Calculated properties

An In atom (bonded to 6 O; 3.83 Å from the defect) at an O vacancy with one H 3.4 Å away (charge -1; as H on metal; the missing O was bonded to 1 In, 1 Ga and 2 Zn; the metals nearest to the vacant site are In at 1.4 Å, In at 2.1 Å, In at 2.1 Å, Zn at 3.0 Å and Ga at 3.4 Å) in amorphous InGaZnO_x (In/Ga/Zn molar ratio 4/2/3) was studied in LAK on r2SCAN geometries (remark: such values missed their lab check, which had only other elements; a learned potential made the glass; metals trap two of the electrons, and in HSE06 such forms are almost never as stable as charge +1), where its quadrupole coupling C_Q of ¹¹⁵In equals -271 MHz.
Within a mean-field microkinetic model on optB88-vdW//rev-vdW-DF2 (worse than guessing on published processes), thermal ALD of IrAl on Al/Ir-terminated IrAl(110) from Ir(Me-amd)(CO)2, then Al(C2H5)3 (doses: 10 Pa for 2 s then 100 Pa for 10 s, with 5 s purges, Me-amd: N,N'-dimethylacetamidinate) (remark: this model missed its lab check; growth from the precursor alone may be false; the precursor already loosens a ligand as it lands; the model has no sink for the precursor's carbon, so any that stays limits growth; no growth of IrAl, with solid C favoured; that may be false, as this functional puts deposition too far uphill) is found to have a net Al growth per cycle (400 °C) of 0.061 atoms/nm² and a net Ir growth per cycle (400 °C) of 0.00 atoms/nm².
the gas-phase insertion ScCp2Cl + SiH2 → Sc(SiH2Cl)Cp2 was studied in ωB97X-D3(BJ) (remark: the bond is only partly broken in the product), where its Sc-Cl distance (broken bond, in the product) equals 2.62 Å, its Sc-Cl Mayer bond order (broken bond, in the product) equals 0.47, its Sc-Si distance (new bond in the product) equals 2.63 Å, its Sc-Si Mayer bond order (new bond in the product) equals 0.70, its Si-Cl distance (new bond in the product) equals 2.22 Å and its Si-Cl Mayer bond order (new bond in the product) equals 0.75.
Within harmonic transition-state theory on RPBE//rev-vdW-DF2, the reaction Si3H8* → SiH3SiHSiH3* + H* on Si-terminated MnP-type RhSi(011) (axes b < a < c) precovered with 4.4 CH2CHCH2 per nm² (simulation cell of 1.58 nm² in the surface plane) (remark: the saddle has no imaginary mode on a rigid slab; the barrier may be too low, as DFT didn't follow the whole path) is found to have a log10 of the reaction probability per collision from the gas (300 °C, if the layer doesn't block it) of -28.7.
Within transition-state theory with Eckart tunneling on r2SCAN-D4//ωB97X-D3(BJ), the gas-phase protolysis Ir(EtCp)(CO)2 + HCl → IrCl(CO)2 + EtCpH (EtCpH: 1-ethylcyclopentadiene) (remark: the same calculation in ωB97M-V missed its lab check on rates; a lower saddle may exist) is found to have a log10 of the rate constant in cm³ molecule⁻¹ s⁻¹ (100 °C, high-pressure limit) of -27.4, a log10 of the rate constant in cm³ molecule⁻¹ s⁻¹ (200 °C, high-pressure limit) of -24.5, a log10 of the rate constant in cm³ molecule⁻¹ s⁻¹ (300 °C, high-pressure limit) of -22.6 and a log10 of the rate constant in cm³ molecule⁻¹ s⁻¹ (400 °C, high-pressure limit) of -21.2.
surface-bound CH$_2$CHCHCH$_2$ on the (100) facet of rhodium (simulation cell of 1.16 nm² in the surface plane) was studied in r2SCAN+rVV10//rev-vdW-DF2 (remark: at best metastable in rev-vdW-DF2; a forced packing, past saturation), where its mean adsorption energy per adsorbate (negative if bound) (4.3 per nm²) equals -1.92 eV.
Within r²SCAN, C replacing O complexed with Ti replacing Hf in ordered Hf$_{0.5}$Zr$_{0.5}$O$_2$ in #7 (polar orthorhombic phase, Hf and Zr in alternate (001) planes, charge +2, at a 3-fold site of O, C1 symmetry, atom: the defect's C, with 2 O, 1 Ti and 1 Hf as neighbours) is found to have a single-atom (Einstein) wavenumber (stiffest axis, with all other atoms held) of 850 cm-1, a single-atom (Einstein) wavenumber (middle axis, with all other atoms held) of 603 cm-1 and a single-atom (Einstein) wavenumber (softest axis, with all other atoms held) of 598 cm-1.
interstitial H near the interfaces of the Si(110)/SiO$_2$/HfO$_2$ stack (1.2 Å into the Si from interface 1, the upper (110) face of Si against SiO2, bonded to 1 O at charge +1, bonded to 1 Si at charge -1) was studied in HSE (remark: one site in one model; its depth differs with its charge; this method missed its lab check), where its effective correlation energy U (charge 0) equals -0.05 eV.
Within DD-r2SCAN, Co on Ti's site in rutile TiO2 in P42/mnm (net spin 1 μB at charge 0 and 2 μB at charge -1, in a metastable form at charge -1) (remark: the same atoms are lower as another defect; a lower electronic state was found; depends on the cell's size) is found to have a mass-weighted displacement ΔQ between the charge states (0/-1) of 2.89 amu^½ Å and a largest displacement of an atom between the charge states (0/-1) of 0.17 Å.
gaseous BMe3(NHMe2) (name: (dimethylamine)trimethylboron) was studied in binary-encounter-Bethe (BEB) theory on G0W0 levels//ωB97X-D3(BJ) (remark: not checked against measurements), where its electron-impact ionization rate coefficient (Maxwellian electrons, kT = 2 eV) equals 4.7e-16 m³/s, its electron-impact ionization rate coefficient (Maxwellian electrons, kT = 3 eV) equals 4e-15 m³/s, its electron-impact ionization rate coefficient (Maxwellian electrons, kT = 5 eV) equals 2.8e-14 m³/s and its electron-impact ionization rate coefficient (Maxwellian electrons, kT = 10 eV) equals 1.5e-13 m³/s.
An O atom (bonded to 2 Ga and 1 Zn; 3.58 Å from the defect) at interstitial H (charge +1; as a hydroxyl; nearest metals Zn at 2.3 Å, Zn at 2.4 Å, Ga at 2.6 Å, Zn at 2.7 Å and Zn at 3.1 Å) in a-GaZnO (Ga:Zn = 1:2) was studied in r²SCAN (remark: such values missed their lab check; a learned potential made the glass; includes a lasting rearrangement of the glass), where its quadrupole coupling C_Q of ¹⁷O equals 3.91 MHz and its field-gradient asymmetry η equals 0.37.
Within r2SCAN on HSE06 geometries, Zr replacing Hf complexed with interstitial N in m-HfO$_2$ (charge +2, spin 1/2, about C1 symmetry, nucleus: O with 1 N at 1.35 Å and 3 Hf at 2.21 to 2.43 Å, 1.35 Å from the atom with the most spin) (remark: in a test radical the isotropic part was over 25% off the all-electron value) is found to have an isotropic ¹⁷O hyperfine coupling a of -25.6 MHz and an axial ¹⁷O hyperfine coupling b (A∥ = a + 2b) of -26.0 MHz.